Relaxed structures from a DFT study of the reaction 2 SiC4H11O3* → Si2C4H13O6* + C4H9* at a full inhibitor layer of butyltrihydroxysilane (bound by Si(nBu)(OH)3 → SiC4H11O3* + ½ H2; 5.2 per nm²) on bare Mo(110)

They can include metastable forms and reference structures, such as a clean host or a free molecule. Learned potentials proposed many of the starting structures, and made any amorphous part.

A slab (C32H88Mo88O24Si8), relaxed in r2SCAN+rVV10 with the first 44 atoms held:
240
Lattice="12.9631 0 0 -6.1003 11.8623 0 0 0 32.5" pbc="T T F"
Mo 6.482 0 6
Mo 9.15 0.539 6
Mo 11.819 1.078 6
Mo 1.525 1.618 6
Mo 4.194 2.157 6
Mo 6.863 2.696 6
Mo 9.532 3.235 6
Mo -0.762 3.774 6
Mo 1.906 4.314 6
Mo 4.575 4.853 6
Mo 7.244 5.392 6
Mo -3.05 5.931 6
Mo -0.381 6.47 6
Mo 2.288 7.01 6
Mo 4.957 7.549 6
Mo 7.625 8.088 6
Mo -2.669 8.627 6
Mo 0 9.166 6
Mo 2.669 9.706 6
Mo 5.338 10.245 6
Mo -4.957 10.784 6
Mo -2.288 11.323 6
Mo 0 0 8.223
Mo 2.669 0.539 8.223
Mo 5.338 1.078 8.223
Mo 8.007 1.618 8.223
Mo 10.676 2.157 8.223
Mo 0.381 2.696 8.223
Mo 3.05 3.235 8.223
Mo 5.719 3.774 8.223
Mo 8.388 4.314 8.223
Mo -1.906 4.853 8.223
Mo 0.763 5.392 8.223
Mo 3.431 5.931 8.223
Mo 6.1 6.47 8.223
Mo 8.769 7.01 8.223
Mo -1.525 7.549 8.223
Mo 1.144 8.088 8.223
Mo 3.813 8.627 8.223
Mo 6.482 9.166 8.223
Mo -3.813 9.706 8.223
Mo -1.144 10.245 8.223
Mo 1.525 10.784 8.223
Mo 4.194 11.323 8.223
Mo 9.138 0.538 10.432
Mo 4.19 2.152 10.446
Mo 6.858 2.7 10.432
Mo 2.288 7.002 10.44
Mo 5.348 10.261 10.431
Mo -2.296 11.308 10.44
Mo 11.802 1.076 10.452
Mo 1.518 1.613 10.456
Mo 9.528 3.236 10.467
Mo -0.763 3.766 10.452
Mo 1.908 4.322 10.452
Mo 4.584 4.866 10.461
Mo 7.249 5.4 10.459
Mo -3.042 5.937 10.461
Mo -0.377 6.47 10.483
Mo 4.955 7.559 10.455
Mo 7.637 8.085 10.452
Mo -2.665 8.624 10.456
Mo 0.005 9.148 10.455
Mo 2.672 9.712 10.46
Mo -4.955 10.786 10.451
Mo 0.372 11.845 10.466
Mo 3.804 8.63 12.523
Mo 12.939 0.004 12.595
Mo 5.301 1.085 12.57
Mo 7.977 1.62 12.61
Mo 10.648 2.144 12.62
Mo 0.383 2.663 12.618
Mo 3.062 3.233 12.562
Mo 5.727 3.8 12.648
Mo 8.386 4.313 12.604
Mo -1.891 4.83 12.63
Mo 0.817 5.384 12.596
Mo 3.467 5.927 12.643
Mo 6.136 6.513 12.637
Mo 8.801 7.026 12.649
Mo 1.212 8.115 12.645
Mo 6.468 9.182 12.595
Mo -3.835 9.695 12.624
Mo -1.187 10.211 12.642
Mo 1.472 10.805 12.629
Mo 2.621 0.53 12.667
Mo -1.459 7.512 12.664
Mo 4.172 11.317 12.663
O 7.925 1.655 14.71
O 5.585 3.861 14.742
O -1.861 4.791 14.749
O -1.331 10.301 14.699
O 4.201 11.153 14.665
O 2.421 0.571 14.759
O 3.154 3.175 14.767
O 6.22 6.561 14.839
O 6.77 11.731 14.844
O 5.36 1.084 14.85
O 0.666 2.628 14.933
H 4.148 3.226 14.928
O 8.561 4.23 14.928
O 3.754 5.81 14.917
O -1.016 7.337 14.868
O 1.208 8.335 14.946
O 6.226 9.255 14.88
O -3.817 9.708 14.912
H 6.145 1.674 14.962
O 10.477 2.332 14.968
H 11.012 3.17 15.026
H 9.363 4.802 15.009
O 0.676 5.269 14.98
H 7.671 6.793 15.044
O 8.652 7.11 14.985
H 0.204 7.994 14.992
H -2.893 10.114 14.986
H -5.229 11.627 15.046
H 7.78 0.083 15.076
H 0.641 3.605 15.079
H 3.685 6.762 15.135
H 5.939 8.332 15.065
O 1.157 11.095 15.069
Si 2.162 2.014 15.391
Si 8.912 2.674 15.438
Si 5.322 5.32 15.378
Si -0.858 5.825 15.444
Si 5.562 10.722 15.376
Si -0.443 11.4 15.438
H 1.445 5.633 15.462
O 3.654 8.377 15.841
Si -3.928 8.405 15.941
H -1.787 8.103 15.997
Si 2.068 8.297 16.318
H 4.259 8.258 16.585
O -2.488 8.285 16.675
O 1.945 6.761 16.928
H 11.522 1.213 17.12
H -2.093 11.627 17.051
C 2.419 2.045 17.23
C 5.49 5.105 17.223
H 6.884 8.614 17.218
C 5.27 10.91 17.212
C -1.031 11.381 17.203
H 3.502 1.903 17.346
H 7.459 2.483 17.26
C 8.559 2.489 17.25
C -1.194 5.63 17.273
H -2.287 5.718 17.273
H 2.004 10.486 17.345
H 4.179 10.851 17.311
H 2.384 4.205 17.424
H 6.56 4.882 17.354
C 7.949 8.572 17.436
H 8.847 1.465 17.527
H 4.971 4.176 17.494
H -0.996 4.576 17.511
H -1.064 10.337 17.535
H 1.962 1.172 17.709
H 1.341 6.639 17.668
C 1.726 9.486 17.689
H -4.819 10.697 17.7
H -0.031 0.43 17.783
C 11.838 0.396 17.781
H 5.678 10.103 17.825
H 5.514 7.175 17.862
H 0.649 9.531 17.871
H 5.561 1.469 18.004
C 2.015 3.324 17.966
H 0.922 3.41 17.986
H 8.836 4.502 17.998
H -0.511 7.552 18.032
H 8.118 7.646 18.004
C 5.087 6.215 18.189
H 3.999 6.335 18.182
C 5.629 0.414 18.301
C 9.036 3.47 18.315
C -4.573 9.789 18.263
H 10.12 3.401 18.442
C -0.664 6.529 18.39
H -3.481 9.785 18.355
H 6.697 0.221 18.456
H 0.295 6.141 18.764
H 3.521 9.059 18.85
C 2.438 9.149 19.005
C 11.332 0.651 19.199
H 10.257 0.856 19.165
H -0.976 2.721 19.314
H 3.653 3.329 19.345
H -2.554 6.977 19.276
C 2.558 3.355 19.392
H 2.108 8.17 19.376
H 3.825 0.437 19.465
H 7.261 3.346 19.503
C 4.888 0.218 19.622
C 8.34 3.219 19.65
H 6.664 5.877 19.599
C 5.571 5.957 19.613
C -1.582 6.594 19.603
H 6.7 9.779 19.611
H 2.39 5.494 19.698
C 7.79 9.875 19.666
H 2.5 11.176 19.701
H 5.346 11.601 19.795
C -0.906 1.795 19.893
H 8.478 2.167 19.931
H 2.262 2.435 19.909
H 5.203 4.977 19.94
H -1.166 11.018 19.895
H 0.156 1.564 20.008
H -1.751 5.58 19.978
C 2.179 10.198 20.08
H -4.978 10.874 20.074
C 2.103 4.563 20.196
H 1.098 10.277 20.243
H 1.015 4.566 20.315
H 8.152 7.813 20.265
H 5.494 8.012 20.288
H -0.877 8.502 20.346
H 5.372 2.133 20.518
H 8.718 5.173 20.517
C 5.141 7.027 20.603
C 8.347 8.828 20.621
H 4.052 7.078 20.678
C -1.01 7.476 20.703
H -3.534 8.941 20.724
C 5.433 1.068 20.759
C 8.817 4.117 20.781
H 11.647 1.993 20.886
H 6.485 0.839 20.951
H 9.87 3.935 21.009
H -0.031 7.111 21.031
H 2.547 4.576 21.194
H 3.965 9.848 21.26
C 2.882 9.901 21.396
H 5.537 6.838 21.602
H -1.661 7.509 21.578
H 7.902 8.915 21.614
H 4.88 0.904 21.686
H 8.243 3.947 21.694
H 2.556 8.943 21.809
H 2.676 10.672 22.141

A slab (C32H88Mo88O24Si8), relaxed in r2SCAN+rVV10 with the first 44 atoms held:
240
Lattice="12.9631 0 0 -6.1003 11.8623 0 0 0 32.5" pbc="T T F"
Mo 6.482 0 6
Mo 9.15 0.539 6
Mo 11.819 1.078 6
Mo 1.525 1.618 6
Mo 4.194 2.157 6
Mo 6.863 2.696 6
Mo 9.532 3.235 6
Mo -0.762 3.774 6
Mo 1.906 4.314 6
Mo 4.575 4.853 6
Mo 7.244 5.392 6
Mo -3.05 5.931 6
Mo -0.381 6.47 6
Mo 2.288 7.01 6
Mo 4.957 7.549 6
Mo 7.625 8.088 6
Mo -2.669 8.627 6
Mo 0 9.166 6
Mo 2.669 9.706 6
Mo 5.338 10.245 6
Mo -4.957 10.784 6
Mo -2.288 11.323 6
Mo 0 0 8.223
Mo 2.669 0.539 8.223
Mo 5.338 1.078 8.223
Mo 8.007 1.618 8.223
Mo 10.676 2.157 8.223
Mo 0.381 2.696 8.223
Mo 3.05 3.235 8.223
Mo 5.719 3.774 8.223
Mo 8.388 4.314 8.223
Mo -1.906 4.853 8.223
Mo 0.763 5.392 8.223
Mo 3.431 5.931 8.223
Mo 6.1 6.47 8.223
Mo 8.769 7.01 8.223
Mo -1.525 7.549 8.223
Mo 1.144 8.088 8.223
Mo 3.813 8.627 8.223
Mo 6.482 9.166 8.223
Mo -3.813 9.706 8.223
Mo -1.144 10.245 8.223
Mo 1.525 10.784 8.223
Mo 4.194 11.323 8.223
Mo 9.142 0.524 10.443
Mo 4.193 2.152 10.44
Mo 6.875 2.707 10.44
Mo 1.903 4.324 10.437
Mo 7.249 5.388 10.443
Mo 2.291 7.013 10.434
Mo 11.799 1.065 10.453
Mo 1.515 1.612 10.451
Mo 9.545 3.245 10.467
Mo -0.766 3.774 10.464
Mo 4.595 4.87 10.457
Mo 9.906 5.93 10.45
Mo -0.387 6.475 10.484
Mo 4.963 7.553 10.464
Mo 7.621 8.08 10.451
Mo -2.658 8.636 10.455
Mo 0.008 9.176 10.468
Mo 2.669 9.701 10.454
Mo 5.333 10.235 10.464
Mo -4.959 10.775 10.461
Mo -2.286 11.318 10.457
Mo 0.376 11.852 10.453
Mo 8.023 1.624 12.545
Mo 3.039 3.235 12.543
Mo 8.776 6.992 12.544
Mo 5.291 1.078 12.577
Mo 10.675 2.141 12.615
Mo 0.38 2.673 12.6
Mo 5.748 3.805 12.593
Mo 0.813 5.407 12.579
Mo 3.482 5.901 12.592
Mo -1.531 7.515 12.627
Mo 3.781 8.61 12.595
Mo -3.806 9.679 12.602
Mo 6.844 11.854 12.585
Mo 2.63 0.563 12.652
Mo 8.426 4.325 12.653
Mo -1.892 4.842 12.687
Mo 6.184 6.505 12.696
Mo 1.145 8.122 12.651
Mo 6.476 9.165 12.661
Mo -1.234 10.242 12.673
Mo 1.451 10.814 12.672
Mo 4.155 11.301 12.691
C -2.517 9.733 14.615
H -3.574 10.132 14.635
O 3.091 3.21 14.748
O 1.093 8.296 14.745
O 1.126 10.969 14.7
O 4.236 11.266 14.73
O 2.337 0.618 14.789
O 5.537 1.295 14.784
O 5.519 3.784 14.754
O -1.683 4.715 14.791
O 3.734 5.763 14.838
O 6.826 11.859 14.815
O 8.101 1.581 14.854
H 5.603 2.299 14.922
O 10.6 2.333 14.935
H 4.078 3.31 14.908
O 8.546 4.109 14.923
O 0.828 5.324 14.91
O 6.228 6.414 14.864
H -2.607 8.681 14.876
H 0.978 0.078 14.971
O 0.637 2.681 14.975
H 11.121 3.205 14.979
H 0.689 3.665 15.032
H 3.725 6.74 14.973
O 3.638 8.391 14.97
O 6.049 9.339 14.963
H -0.181 7.813 15.083
O -1.052 7.245 15.212
H 4.557 8.672 15.215
Si 6.908 0.532 15.304
H 1.627 5.68 15.348
Si 2.127 2.071 15.43
Si 5.249 5.252 15.4
Si 5.63 10.926 15.416
H -1.584 11.487 15.442
Si 9.103 2.684 15.523
H 8.564 4.918 15.502
H 6.754 8.92 15.523
Si -0.684 5.686 15.56
C -1.791 10.468 15.75
H 7.367 6.357 15.76
Si 2.226 8.439 15.856
H -0.833 9.965 15.919
O 8.129 6.148 16.44
H -2.177 7.554 16.472
H -4.456 9.484 16.571
O 2.236 6.993 16.678
O 7.923 8.721 16.668
H 2.633 10.617 16.799
O 6.716 0.604 16.921
H -3.463 11.148 16.889
C -2.562 10.55 17.072
C 2.492 2.023 17.248
C 5.275 4.991 17.245
C 2.097 9.737 17.17
H 1.032 9.998 17.178
H 3.59 1.934 17.265
Si 8.666 7.387 17.337
O -2.684 7.487 17.309
C 5.488 10.943 17.275
C 8.929 2.497 17.361
C -0.727 5.321 17.378
H -2.851 9.549 17.37
H 7.265 0.04 17.468
H 9.131 1.426 17.513
H 7.852 2.595 17.54
H 4.593 4.157 17.454
H -0.349 4.304 17.519
H 6.281 4.601 17.451
H 1.795 7.008 17.532
H 4.509 11.387 17.491
H -1.8 5.26 17.566
H 5.421 9.899 17.608
H 2.138 1.076 17.66
H 2.279 4.135 17.748
H -0.275 0.855 17.835
H 5.563 7.034 17.907
H -5.433 11.238 17.938
H 4.709 0.247 18.067
H 3.93 6.449 18.075
H -0.169 7.307 18.068
C 6.534 11.659 18.123
C 2.066 3.149 18.185
C 4.973 6.15 18.192
H 0.98 3.107 18.33
H 9.503 4.345 18.333
C -1.795 11.119 18.259
H 10.753 3.111 18.359
C 9.673 3.269 18.444
C -0.127 6.268 18.421
H -0.954 10.463 18.508
H 0.925 6.002 18.594
H 3.591 9.066 18.605
C 2.541 9.377 18.589
H 1.969 8.518 18.965
C 8.261 7.357 19.141
H -2.438 11.169 19.143
H 2.895 11.408 19.183
H 7.178 7.402 19.265
H 3.827 3.122 19.408
H -4.321 9.471 19.382
C 2.744 3.033 19.546
H -1.884 6.421 19.628
H 8.58 6.404 19.579
C 2.341 10.538 19.558
H 1.282 10.826 19.558
C 6.219 11.543 19.611
C 5.234 5.817 19.658
H 11.315 0.083 19.793
C 9.202 2.831 19.83
H 6.291 5.567 19.795
C -0.821 6.207 19.775
H 9.302 1.742 19.907
H 2.581 2.024 19.935
H 8.129 3.039 19.917
H 4.682 4.912 19.919
C -4.068 8.534 19.895
H -2.976 8.455 19.852
H 6.171 10.478 19.873
H 2.387 5.078 20.175
H -0.757 5.187 20.164
H 0.387 1.459 20.287
H 5.333 7.879 20.339
H -4.73 11.857 20.343
H -0.316 8.217 20.409
C 0.363 0.388 20.503
H 3.753 7.136 20.531
C 2.249 4.061 20.551
C 4.827 6.943 20.597
H 1.182 3.929 20.751
C -0.22 7.188 20.771
H 11.021 3.249 20.93
H 9.863 4.579 20.936
H 0.844 6.988 20.927
C 9.955 3.491 20.974
H 3.846 9.959 21.005
C 2.787 10.224 20.979
C 8.451 8.644 21.354
H 7.375 8.853 21.388
H 2.223 9.381 21.386
H 2.778 3.989 21.503
H 0.122 0.265 21.561
H 5.063 6.715 21.638
H 2.638 11.078 21.643
H -0.71 7.133 21.745
H 8.167 6.541 21.834
H -4.018 9.51 21.807
H 9.579 3.16 21.944
H -3.156 7.128 22.107
C 8.75 7.398 22.178
H 8.515 7.553 23.232
